DFT results

At the r2SCAN+rVV10 on rev-vdW-DF2 geometries level, an ordered monolayer of the alkyne C6H10 (C-H* + R-C≡CH → C-CH=CHR*, R = butyl) on H-terminated (111) face of diamond, one H on every top C atom (surface density 5.21 molecules per nm², 2 in each cell) (remark: not checked against measurements) shows a grafting energy per molecule from the vapour onto the ungrafted surface (favourable when negative) of -1.58 eV.

According to r2SCAN+rVV10 on rev-vdW-DF2 geometries, an ordered monolayer of the carboxylic acid C7H6O2 (R-COOH → RCOO* + ½ H2, R = phenyl) on (111) face of bare platinum (surface density 5 molecules per nm², 2 in each cell) (remark: not checked against measurements) has a grafting energy per molecule from the vapour onto the ungrafted surface (favourable when negative) of -0.82 eV and a φ (uncoated substrate) of 5.83 eV.

At the rev-vdW-DF2 level, an ordered monolayer of the carboxylic acid C19H38O2 (R-COOH → RCOO* + ½ H2, R = octadecyl) on bare CoSi2(111), ending in a Si-Co-Si trilayer (surface density 4.1 molecules per nm², 2 in each cell) (remark: not checked against measurements) shows a grafting energy per molecule from the vapour onto the ungrafted surface (favourable when negative) of -2.67 eV, a reaction energy per unit area relative to the uncoated surface and gas-phase molecules (negative = favorable) of -11.0 eV/nm² and a φ (uncoated substrate) of 5.31 eV.

At the optB88-vdW on rev-vdW-DF2 geometries level, an ordered monolayer of the alcohol C4H10O (R-OH → RO* + H*, R = butyl, H* on a surface anion) on bare tetragonal SrTiO3(001), SrO-ended (surface density 4.95 molecules per nm², 3 in each cell) (remark: not checked against measurements) shows a grafting energy per molecule from the vapour onto the ungrafted surface (favourable when negative) of -1.66 eV.

According to optB88-vdW on rev-vdW-DF2 geometries, an ordered monolayer of the thiol C6HF5S (R-SH → RS* + ½ H2, R = pentafluorophenyl) on (111) face of bare silver (surface density 2.78 molecules per nm², 1 in each cell) (remark: not checked against measurements; without the metal adatoms that real thiolates bind) has a grafting energy per molecule from the vapour onto the ungrafted surface (favourable when negative) of -1.21 eV.

According to BEEF-vdW on rev-vdW-DF2 geometries, an ordered monolayer of the thiol C6HF5S (R-SH → RS* + ½ H2, R = pentafluorophenyl) on bare W(110) (4.04 molecules per nm², 2 per cell) (remark: not checked against measurements) has a grafting energy per molecule from the vapour onto the ungrafted surface (favourable when negative) of -2.31 eV and a φ (uncoated substrate) of 5.07 eV.

At the rev-vdW-DF2 level, an ordered monolayer of C6H6O (R-OH → RO* + ½ H2, R = phenyl) on bare Ta(110) (4.35 molecules per nm², 2 per cell) (remark: not checked against measurements; a ring has leant over, and binds through its carbons) shows a grafting energy per molecule from the vapour onto the ungrafted surface (favourable when negative) of -2.72 eV and a reaction energy per unit area relative to the uncoated surface and gas-phase molecules (negative = favorable) of -11.8 eV/nm².

At the r2SCAN+rVV10 on rev-vdW-DF2 geometries level, an ordered monolayer of the phosphonic acid C12H27O3P (R-PO(OH)2 → RPO3H* + H*, R = dodecyl, H* on a surface anion) on clean β-Ga<sub>2</sub>O<sub>3</sub>(010) (surface density 4.37 molecules per nm², 3 in each cell) (remark: not checked against measurements; the uncoated surface has a lower, rebuilt form; protons moved, so the layer isn't quite the equation's product) shows a grafting energy per molecule from the vapour onto the ungrafted surface (favourable when negative) of -4.49 eV.

At the rev-vdW-DF2 level, an ordered monolayer of the silanetriol C2H8O3Si (O-H* + R-Si(OH)3 → O-Si(OH)2R* + H2O, R = ethyl) on 4H-SiC(0001) surface with 1 ML OH (one per outermost Si atom) (surface density 3.49 molecules per nm², 2 in each cell) (remark: not checked against measurements; on the hexagonally stacked one of this polytype's two terraces; the silanes aren't cross-linked) shows a grafting energy per molecule from the vapour onto the ungrafted surface (favourable when negative) of -0.68 eV and a reaction energy per unit area relative to the uncoated surface and gas-phase molecules (negative = favorable) of -2.4 eV/nm².

At the r2SCAN+rVV10 on rev-vdW-DF2 geometries level, an ordered monolayer of the thiol C8H18S (R-SH → RS* + H*, R = octyl, H* on a surface anion) on bare MgO(100) (4.55 molecules per nm², 2 per cell) (remark: not checked against measurements; protons moved, so the layer isn't quite the equation's product) shows a grafting energy per molecule from the vapour onto the ungrafted surface (favourable when negative) of -1.26 eV.

At the optB88-vdW on rev-vdW-DF2 geometries level, an ordered monolayer of the carboxylic acid C12H25NO2 (R-COOH → RCOO* + ½ H2, R = 11-aminoundecyl) on (111) face of bare iridium (surface density 4.49 molecules per nm², 2 in each cell) (remark: not checked against measurements; a thicker slab probably binds a little more strongly) shows a grafting energy per molecule from the vapour onto the ungrafted surface (favourable when negative) of -2.17 eV.

According to rev-vdW-DF2, an ordered monolayer of the amine C6H7N (R-NH2 → RNH2*, R = phenyl) on bare GaN(10-10) surface (surface density 3.04 molecules per nm², 1 in each cell) (remark: not checked against measurements; protons moved, so the layer isn't quite the equation's product) has a grafting energy per molecule from the vapour onto the ungrafted surface (favourable when negative) of -2.63 eV and a reaction energy per unit area relative to the uncoated surface and gas-phase molecules (negative = favorable) of -8.0 eV/nm².